Rb$_2$SnCl$_2$Br$_4$ (C2/m, no. 12) by hybrid DFT (HSE06) => theoretical minimum direct band gap 2.732 eV
TaNb$_2$V$_2$ (Cmcm, no. 63) by DFT (PBEsol) => average volume per atom 16 Å^3/atom
LaTi$_2$Si$_2$C (P4/mmm, no. 123) by DFT (LDA) => average volume per atom 16 Å^3/atom
Cu$_2$InAlSe$_4$ (I-4, no. 82), +1.5% equibiaxial strain in (001) by DFT (PBEsol) (remark: without LO-TO splitting) => highest phonon wavenumber at q = 0 (without LO–TO splitting) 335 cm⁻¹
HfZrMoPt (P4mm) by DFT (PBEsol) => lowest Γ-point phonon frequency excluding acoustic modes (imaginary reported as negative) 91.77 cm⁻¹, phonon-limited basal-plane resistivity at 300 K 17.85 μΩ-cm, phonon-induced electrical resistivity in the c direction at 300 K 22.68 μΩ-cm, electron-phonon mass enhancement parameter λ 0.391, electronic mean free path at T = 300 K 7.507 nm
AlInO$_2$ (I4mm, no. 107) by DFT (r2SCAN) => average volume per atom 15 Å^3/atom
Mg3Au2Zn (Cmmm) by r2SCAN+SOC => N(E) within ~0.2 eV of E$_F$ 0.269 states/eV per atom
K$_5$H$_4$F (R-3m, no. 166), [0001]–[11-20] shear strain: +2.4% by r2SCAN+D3(BJ) => theoretical bandgap 3.9 eV
Sr4MgZnAl2In4 (P1) by PET-OMat-S (machine-learned potential) => Hill-averaged shear modulus G$_H$ 21.72 GPa, VRH-averaged elastic modulus E 53.82 GPa, highest Γ-point phonon frequency of the simulation cell 229.8 cm⁻¹, ΔH$_{mix}$ relative to Sr$_2$MgAlIn$_2$ (Cm) and Sr$_2$ZnAlIn$_2$ (Cm) 2.533 meV per atom, ν$_H$ 0.239, isotropic aggregate V$_P$ 3.696 km s⁻¹
KNaMg$_2$Bi$_2$ (P4mm, no. 99) by PET-MAD-S 1.6 (machine-learned potential) => E$_f$ -0.6 eV atom⁻¹
La$_2$Ag$_2$Al (Immm, no. 71) by HISS => average volume per atom 26 Å^3/atom
Li$_2$CuBi (Cmcm, no. 63) by hybrid DFT (HSE06) (remark: without LO-TO splitting) => highest phonon wavenumber at q = 0 (without LO–TO splitting) 348 cm⁻¹